Calculations on the (001) surface plane of Nb1 O4 Y1 (P2/c, no. 13) (5.3 Å thick film) with r²SCAN yield a surface energy per unit area of 0.99 J m⁻².
Calculations on the (11-20) surface plane of Be1 S1 Te1 Zn1 (R3m, no. 160) (5.9 Å thick film) with HSE06@PBE yield an IP of 5.99 eV.
With r2SCAN+D3(BJ), we obtain for substitutional As on the Se site (AsSe) in ordered Hf0.5Zr0.5SSe (P-3m1, no. 164) (1 out of 8) an a of 3.684 angstrom, a c of 12.10 angstrom, an average nearest-neighbor distance at the 3-coordinate dopant site of 2.660 angstrom and a relative variation of the volume per atom of -0.691 %.
Calculations on substitutional B on the C site (BC) (site 1 of 2) in C1 Sn1 (P6_3mc, no. 186) (1 out of 16) with r²SCAN yield a computed largest spacing between adjacent energy levels near the Fermi level of 0.802 eV and a computed occupied-unoccupied gap of 0.000 eV.
With PBEsol, we obtain for the (100) surface plane of rutile VO2 (11.3 Å thick film) a work function of 5.72 eV. In the lab, VO2 (P21/c) shows a work function of 4.81 eV.
With PBE, we obtain for AgAuCu2Al8 (C222) an average volume per atom of 16.4 Å3/atom.
With PW91, we obtain for the (110) surface of Li2MgTl (Fm-3m) (7.1 Å film) an electronic DOS in a window of about ±0.2 eV centered on the Fermi energy of 0.361 states/eV per atom.
Calculations on Se1 Te1 Zr1 (P3m1, no. 156) with r²SCAN (remark: doubtful: it includes the strain energy of another functional's geometry) yield an E_form of -1.29 eV atom⁻¹.
With r²SCAN, we obtain for WMo (Cmmm) an electronic DOS in a window of about ±0.2 eV centered on the Fermi energy of 0.480 states/eV per atom and an average Fermi velocity of 8.172 10⁵ m/s.
With PBE, we obtain for As (Pm-3m) an a of 2.731 angstrom, a density ρ of 6.106 g/cc, an average nearest-neighbor distance of 2.731 angstrom and a mean separation ⟨d⟩ between arsenic and its 6 closest neighbors of 2.731 angstrom. Experiment gives As (trigonal, R-3m) a density of 5.7 g/cm³ (native mineral).
With PBE, we obtain for a (110) slab of Mn2 Ni1 Pd1 (~8 Å thick, indexed on the ordered crystal's axes, outermost Mn replaced by Co) a work function of 4.70 eV.
Calculations on a sheet of Sn2SSe (Amm2) (2 layers) with HSE06@PBE (remark: doubtful) yield an EA of 3.21 eV.
With PBEsol, we obtain for the neutral Cl vacancy (VCl) in Br1 Cl1 Ti1 (P4/nmm, no. 129) (24-atom supercell, referenced to the pure elements) (remark: doubtful: it includes the strain energy of another functional's geometry) a defect formation enthalpy ΔHf of 3.48 eV.
With MACE-MPA-0 (machine-learned potential), we obtain for the (100) surface plane of Ir1 O4 Ti1 (Cmmm, no. 65) (6.4 Å thick film) a surface energy per unit area of 0.92 J m⁻².
Calculations on Ru2 Sc1 Si2 Ta1 (Pmn2_1, no. 31) with r²SCAN yield an E_form of -0.81 eV atom⁻¹.
With LDA, we obtain for a sheet of GeBi2Te4 (R3m) (2 layers) (remark: doubtful) a work function of 4.51 eV.
With PET-OMat-S (machine-learned potential), we obtain for Co3 Fe3 Mn2 (R-3m, no. 166) an average volume per atom of 11.4 Å3/atom.
Calculations on the (111) surface of Ni (Fm-3m) (8.1 Å film) with PBE yield a net magnetic moment μ of 0.68 μ_B/atom.
With PBE, we obtain for a (110) slab of Co (~9 Å thick, outermost Co replaced by Ir) a work function of 5.12 eV.
Calculations on Cl1 F3 Li4 (Pm-3m, no. 221) with r²SCAN yield a density ρ of 2.364 g/cc, an average nearest-neighbor distance of 2.193 angstrom, an a of 4.387 angstrom, a mean separation ⟨d⟩ between fluorine and its 6 closest neighbors of 2.193 angstrom and a mean separation ⟨d⟩ between chlorine and its 6 closest neighbors of 2.193 angstrom.
Calculations on substitutional Ga on the Sn site (GaSn) in C3 Si2 Sn1 (P3m1, no. 156) (1 out of 4) with RPBE yield a computed largest spacing between adjacent energy levels near the Fermi level of 0.724 eV and a computed occupied-unoccupied gap of 0.000 eV.
With r2SCAN+D3(BJ), we obtain for a neutral Ga-on-Te antisite (site 2 of 3) in Ga4Te3Se (P3m1) (32-atom cell) a mean outward relaxation of the nearest neighbours around the defect of 0.028 angstrom and a largest atomic shift in the host crystal of 0.072 angstrom.
Calculations on a two-dimensional crystal of 2H-WSSe (P6_3mc, no. 186) (3-layer) with PBE (remark: doubtful) yield an IP of 3.57 eV.
With LDA, we obtain for the (10-10) surface plane of NiAs-type NiS (5.9 Å thick film) an electronic DOS in a window of about ±0.2 eV centered on the Fermi energy of 0.605 states/eV per atom.